Computed values

compound & symmetry & system & theory & remark & result \\
\hline
gaseous TiMeF3 & - & name: trifluoro(methyl)titanium & ωB97X-D3(BJ) & - & Hirshfeld charge on the Ti atom 0.74 e; Hirshfeld charge on the methyl ligand -0.06 e; Hirshfeld charge on each F atom -0.23 e \\
cyclo[C(CC)CHCHCHCHCH](ads) + O(ads) → cyclo[C(CC)CCHCHCHCH](ads) + OH(ads) on Ru(10-15) & - & - & optB88-vdW//rev-vdW-DF2 & the same calculation in rev-vdW-DF2 missed its lab check & activation barrier from the separately adsorbed reactants 1.55 eV \\
Ru(CO)2* → Ru(CO)* + CO* on Al-terminated RuAl(100) & - & - & harmonic transition-state theory on optB88-vdW//rev-vdW-DF2 & the same calculation in rev-vdW-DF2 missed its lab check on barriers & log10 of the forward rate constant in s⁻¹ (200 °C) -8.6; log10 of the forward rate constant in s⁻¹ (300 °C) -5.0; log10 of the forward rate constant in s⁻¹ (400 °C) -2.4; log10 of the backward rate constant in s⁻¹ (300 °C, per site at unit coverages) 6.3 \\
amorphous Ga2O3 & - & O atom (bonded to 3 Ga; 3.73 Å from the defect) at an O vacancy holding two H (charge +2; as one H on metal and a hydroxyl; the missing O was bonded to 3 Ga; nearest metals Ga at 1.8 Å, Ga at 1.8 Å, Ga at 2.6 Å, Ga at 3.1 Å and Ga at 3.5 Å) & HSE06 on r2SCAN geometries & such values missed their lab check; a learned potential made the glass & quadrupole coupling C_Q of ¹⁷O -4.91 MHz \\
antipolar Pbca phase of Hf0.5Zr0.5O2 with Ca substituted on 3.12% of the cation sites and 1.56% of the O sites vacant for charge compensation & - & ε_xx = ε_yy = +2% referred to the polar phase's (111) plane, this phase's own lowest-energy orientation, one SQS realization, Zr16Hf15CaO63 & r2SCAN+rVV10 & not checked against measurements & energy relative to the polar Pca21 film -3.6 meV per formula unit \\
AlMe3/Si(100)-(2×1):H with one H on each dimer atom & - & associative (non-dissociative) adsorption at 0.85 nm⁻² & RPBE-D3//r2SCAN+rVV10 & not checked against measurements & adsorption energy (against half a free Al2Me6 molecule) -0.03 eV \\
a single Cu adatom on W(110) with Ga in a quarter of its top layer & - & - & r2SCAN+rVV10 & the added element's arrangement is assumed & distance to the nearest W atom (at its lowest site) 2.51 Å; height above the clean surface's outermost atom (at its lowest site) 1.50 Å; Bader charge (at its lowest site) -0.24 e; magnitude of its Hirshfeld spin moment (at its lowest site) 0.00 μB \\
an O vacancy with added H near the interface of amorphous HfO2 on amorphous InGa3Zn2O8 & - & 2.0 Å into the amorphous HfO2 from interface 1 & HSE06 & one site in one model; includes a wider rearrangement of the stack; a lower structure may be missing; the passivant doesn't stay bonded at the defect; binding against interstitial H probably comes from the glass's unlike sites, not an attraction; not checked against measurements & binding energy (positive if bound) relative to interstitial H 3.8 Å into the amorphous HfO2 (Fermi level at mid-gap of amorphous InGa3Zn2O8) 0.51 eV \\
Heusler Au2ZrIn & - & structure optimized with r2SCAN & HSE06 + Boltzmann transport with a constant mean free path & the same calculation in r2SCAN missed its lab check & ordinary weak-field Hall coefficient at 295 K (negative if electron-like) -4.29 ×10⁻¹⁰ m³/C \\
isolated neutral Tc–Te atom pair & - & lowest electronic state found, head-on collision, vs. center-of-mass energy & scalar-relativistic PBE0 & not checked against measurements & distance of closest approach (at 1000 eV) 0.709 Å; distance of closest approach (at 3000 eV) 0.510 Å \\
polar orthorhombic (Pca21) ZrO2 with Ti on 6.25% of the cation sites & - & (001) film at +1% biaxial strain, one quasi-random Zr30Ti2O64 cell, uniform polarization reversal with oxygen crossing the cation planes, through Pbcm & r2SCAN+rVV10 & - & mean travel of the anions relative to the cations 0.744 Å; effective charge of an anion over its travel -2.05 e \\
amorphous SiO2 with 4.1 OH/nm² & - & tricarbonyl(1,3-cyclohexadiene)ruthenium adsorbed on a full inhibitor layer of (dimethylamino)trimethylsilane (bound by SiMe3(NMe2) + H* → SiC3H9* + C2H7N; 2.8 per nm²), less one molecule per cell,, 1.45 nm² slab cell, gas phase at 10 Pa & transition-state theory on rev-vdW-DF2//r2SCAN+rVV10 & not checked against measurements; one patch of a glass that a learned potential made; the slab has a lower form; with estimated vibrations & log10 of the equilibrium fractional coverage by the intact molecule, ignoring reactions (250 °C) -9.5 \\
ZnInGaO4 (indium gallium zinc oxide) & R3m & Na on the Ga site (Na(Ga)), modeled as ordered, 1 x 10^20 defects per cm^3 of charge -2, ignoring phonon scattering by free carriers, mean over all directions & r2SCAN + T-matrix and Boltzmann transport & this method missed its lab check on dopants that give free carriers; the defect's scattering is probably a little low; the real, disordered material conducts heat much less well & lattice thermal conductivity at 200 K 34.4 W/(m K); lattice thermal conductivity at 400 K 15.4 W/(m K); lattice thermal conductivity at 600 K 10.0 W/(m K) \\
hydroxylated monoclinic HfO2(-111) surface (2.3 terminal OH/nm², 2.3 bridging OH/nm²) & - & C atom (bonded to 2 H and 2 C) of intact adsorbed EtCOOH, 0.76 nm⁻² coverage & HSE06 ΔSCF on r2SCAN+rVV10 geometries & its lab check passed, but had no case like this; at best metastable, as a reacted form is lower & core-level C 1s binding energy (from the vacuum level of the adsorbate-free surface, calibrated to one measured line) 290.86 eV \\
Ir(111) clean surface & - & reaction BCl3 → BCl2* + Cl* (dissociative adsorption), A = 1.02 nm² per surface cell & r2SCAN+rVV10 & - & Bader charge of the reacting Ir atom at the transition state 0.12 e; Bader charge of the reacting B atom at the transition state 1.43 e; Bader charge of the reacting Cl atom at the transition state -0.43 e \\
hydroxylated α-Al2O3(0001) termination with 15.3 μ-OH/nm² & - & Mo atom (in C10H24MoN3; bonded to 3 N, and to O of the surface) of the adsorbed product of the step O-H* + Mo(NtBu)2(NMe2)2 → O-Mo(NtBu)2(NMe2)* + HNMe2, 0.73 nm⁻² coverage & r2SCAN ΔSCF on r2SCAN+rVV10 geometries & not checked against measurements; the product may have lower forms; less sure for a transition metal in a compound & core-level Mo 3d5/2 binding-energy shift (relative to Mo bonded to 4 N in gaseous Mo(NtBu)2(NMe2)2) -0.17 eV; initial-state part of the Mo 3d5/2 shift (relative to Mo bonded to 4 N in gaseous Mo(NtBu)2(NMe2)2) 0.53 eV; final-state (screening) part of the Mo 3d5/2 shift (relative to Mo bonded to 4 N in gaseous Mo(NtBu)2(NMe2)2) -0.70 eV \\
MeOH adsorbed on bare TiN(111), ending in Ti & - & associative (non-dissociative) adsorption at 1.08 nm⁻² & RPBE & the same calculation in r2SCAN+rVV10 missed its lab check; the slab's magnetism is unchecked; at best metastable, as a reacted form is lower in r2SCAN+rVV10 & adsorption energy (negative if bound) -0.38 eV \\
Si at the Al site of the metastable Σ5 (310)[001] symmetric tilt boundary in θ-phase CuAl2 & - & Γ = 1/0.91 atoms/nm² & r²SCAN & not checked against measurements & segregation energy from a substitutional site in bulk CuAl2 (negative if bound) (most stable site) -0.44 eV \\
reaction 1/2 [CoCl2]2(g) + 3 Si2Cl6(g) → CoSi(s) + 5 SiCl4(g) & - & - & ωB97M-V with measured sublimation enthalpies and rev-vdW-DF2's formation energy of the solid & this method missed its lab check & reaction enthalpy at 298 K -3.61 eV \\
gas-phase electron-impact dissociative ionization e + SF5Cl → SF5⁺ + Cl + 2e & - & - & PBE0-D3(BJ)//ωB97X-D3(BJ) & not checked against measurements & thermochemical threshold energy at 0 K 12.12 eV \\
AlHF2 adsorbed on the Al/Ir-terminated IrAl(110) surface & - & - & detailed balance with unit sticking on rev-vdW-DF2 & this method missed its lab check on binding energies; a bond is so stretched that an adsorbate may be little more than its pieces & log10 of the desorption rate constant in s⁻¹ (200 °C) -14.5; log10 of the desorption rate constant in s⁻¹ (300 °C) -9.0; log10 of the desorption rate constant in s⁻¹ (400 °C) -5.2 \\
Al substituting for one Ti atom 4.5 Å beneath the Si-terminated (021) surface of C49-TiSi2 & - & axes a < c < b & BEEF-vdW on rescaled rev-vdW-DF2 geometries & the same calculation in rev-vdW-DF2 missed its lab check on pure metals; the real surface would probably be partly covered by its own adatoms; metastable, as a structure with a displaced host atom lies lower & substitution energy (Al taken from solid Al, Ti returned to solid Ti) 3.40 eV \\
O-vacancy defect near the interface of an amorphous SiO2 film on amorphous InGaZnO4 (model #2) & - & 6.4 Å deep in a-InGaZnO4, measured from interface 2 & r²SCAN & one site in one model; shallow levels aren't counted; includes a wider rearrangement of the stack; a lower structure may be missing & stable charge across the gap of amorphous InGaZnO4 2 e \\
a-Si3N4 with 4.3 NH2/nm² and 4.3 NH/nm² & - & tricarbonyl(trimethylenemethane)ruthenium adsorbed on a full inhibitor layer of butylamine (bound by BuNH2 → C4H11N*; 1.7 per nm²), less one molecule per cell,, A = 1.16 nm² per cell & optB88-vdW//r2SCAN+rVV10 & not checked against measurements; one patch of a glass that a learned potential made; the slab has a lower form & molecular adsorption energy (negative if bound) -0.90 eV \\
the (21-32) twin boundary in hcp Os & - & - & PBEsol + Landauer transport & the same calculation in r2SCAN missed its lab check & specific resistance 1.05 fΩ m²; mean electron reflection probability 58.1 %; Landauer conductance per area 0.5504 ×10¹⁵ S/m² \\
additional ruthenium atom in the amorphous In2O3 matrix & - & mean over the most stable site of each cell & HSE06 on r2SCAN geometries & not checked against measurements; a learned potential made the glass; charge or spin leaves the guest in some cells; an electronic state is unsure; a charge between them is left out, as it didn't stay on the guest & transition level above valence band (+4/0) 2.00 eV \\
the gas-phase reaction CuF2 → CuF + F & - & - & ωB97M-V//PBE0-D3(BJ) & - & bond dissociation enthalpy at 298 K 361.6 kJ/mol; Gibbs energy of reaction at 298 K and 1 bar 323 kJ/mol; Gibbs energy of reaction at 500 K and 1 bar 297 kJ/mol; Gibbs energy of reaction at 700 K and 1 bar 271 kJ/mol \\
the reactant complex of the gas-phase ligand exchange Ta(CH3)3Cl2 + Si2H6 → TaH(CH3)3Cl + SiH3SiH2Cl & - & singlet & ωB97X-D3(BJ) & - & Si-Cl distance (bond that the reaction forms) 3.65 Å; Si-Cl Mayer bond order (bond that the reaction forms) 0.00 \\
RhF5(ads) on Rh(111) & - & - & rev-vdW-DF2 & - & shortest bond from adsorbate Rh to surface Rh 2.62 Å; shortest bond from adsorbate F to surface Rh 2.11 Å; longest Rh-F bond length within the adsorbate 2.01 Å \\
O interstitial near the amorphous Al2O3/amorphous InGaZn4O7 interface & - & 5.4 Å inside a-Al2O3 from interface 2, coordinated by 1 O (q = +2) or 4 Al (q = -2) & HSE06 & one site in one model; the defect moves or rebonds away from this site & net spin moment (charge state 0) 0.00 μB; length of the O atom's shortest bond, to Al (charge state 0) 1.75 Å; intrinsic atomic orbital (IAO) charge of the O atom (charge state 0) -0.90 e \\
In-Ga-Zn oxide (amorphous, 1:1:4 metal atomic ratio) & - & O atom (bonded to 2 In and 2 Zn; 3.57 Å from the defect) at interstitial H (charge +1; as a hydroxyl; nearest metals Zn at 2.5 Å, Zn at 2.5 Å, In at 2.6 Å, Zn at 2.7 Å and In at 2.7 Å) & HSE06 on r2SCAN geometries & such values missed their lab check; a learned potential made the glass; includes a lasting rearrangement of the glass & quadrupole coupling C_Q of ¹⁷O -2.43 MHz \\
aqueous equilibrium [Ce(H2O)9]⁴⁺ + H2PO4⁻ ⇌ [Ce(H2PO4)(H2O)8]³⁺ + H2O & - & ligand, in any protonation state: phosphate & r2SCAN-D4/SMD//B3LYP-D4 with no outer waters & the same calculation in ωB97M-V/SMD missed its lab check; the method's mean absolute error on like measurements is 8.8 log units & log10 of the binding constant at 25 °C 12.6 \\